DFT results

## cubic WO$_2$ (Fm-3m)
r²SCAN results
a-axis length: 4.918 Å
density: 12.05 g/cm3
⟨d$_{NN}$⟩: 2.130 Å
shortest O nearest-neighbour distance: 2.130 Å
longest O bond length in the first coordination shell: 2.130 Å
observed: WO2 (MoO2 type, monoclinic, P21/c): density 10.82 g/cm³ (X-ray)

## BeZnTe2 (Pmn21)
r²SCAN results
a-axis length: 4.155 Å
b lattice parameter: 8.338 Å
length of lattice vector c: 5.883 Å
density: 5.372 g/cm3
⟨d$_{NN}$⟩: 2.492 Å
shortest Be nearest-neighbour distance: 2.445 Å

## Ba2ZnSeO6 (Fm-3m)
r²SCAN results
a-axis length: 7.975 Å
density: 6.743 g/cm3
⟨d$_{NN}$⟩: 2.066 Å
shortest Ba nearest-neighbour distance: 2.824 Å
longest Ba bond length in the first coordination shell: 2.824 Å

## monoclinic InTaSe$_4$ (P2/c)
r²SCAN results
a-axis length: 5.970 Å
b lattice parameter: 7.684 Å
length of lattice vector c: 6.538 Å
density: 6.782 g/cm3
⟨d$_{NN}$⟩: 2.559 Å
interaxial angle β in the conventional cell: 92.97 degrees

## Y2PdAl6 (P-3m1)
r²SCAN results
a-axis length: 5.790 Å
length of lattice vector c: 5.878 Å
density: 4.341 g/cm3
⟨d$_{NN}$⟩: 2.682 Å

## Pd5AgTe (P4/mmm)
r²SCAN results
a-axis length: 4.033 Å

## HfTiSe2Te2 (Pm), +1.5% biaxial strain in the (100) plane
r²SCAN+D3(BJ) results
a-axis length: 6.404 Å
b lattice parameter: 3.813 Å
length of lattice vector c: 6.604 Å
density: 6.585 g/cm3
⟨d$_{NN}$⟩: 2.665 Å
shortest Te nearest-neighbour distance: 2.803 Å

## monoclinic Cd$_3$HgTe$_4$ (Pm)
r²SCAN results
a-axis length: 7.603 Å
b lattice parameter: 4.636 Å
length of lattice vector c: 8.022 Å
density: 6.156 g/cm3
⟨d$_{NN}$⟩: 2.839 Å
interaxial angle β in the conventional cell: 90.00 degrees

## orthorhombic Be$_2$CdS$_2$Se (Cmc2$_1$)
r²SCAN results
a-axis length: 11.38 Å
b lattice parameter: 6.429 Å
length of lattice vector c: 5.987 Å
density: 4.146 g/cm3
⟨d$_{NN}$⟩: 2.212 Å
average distance from Be to its 4 nearest neighbors: 2.157 Å

## L12 TiAl$_3$ (Pm-3m)
r²SCAN results
a-axis length: 3.956 Å
density: 3.456 g/cm3
⟨d$_{NN}$⟩: 2.797 Å
shortest Al nearest-neighbour distance: 2.797 Å
longest Al bond length in the first coordination shell: 2.797 Å
observed: a = 3.972 Å (metastable L1_2, AuCu3 type, made by splat cooling); TiAl3 (I4/mmm): density 3.4 g/cm³

## monoclinic Au$_2$Ga$_2$Te$_3$Se (C2), -1.2% biaxial strain in the (001) plane
r²SCAN results
a-axis length: 13.29 Å
b lattice parameter: 6.119 Å
length of lattice vector c: 6.237 Å
density: 7.291 g/cm3
⟨d$_{NN}$⟩: 2.570 Å
shortest Te nearest-neighbour distance: 2.629 Å

## GaAl6BN8 (F-43m)
r²SCAN results
a-axis length: 8.610 Å
density: 3.689 g/cm3
⟨d$_{NN}$⟩: 1.807 Å
shortest Ga nearest-neighbour distance: 1.903 Å
longest Ga bond length in the first coordination shell: 1.903 Å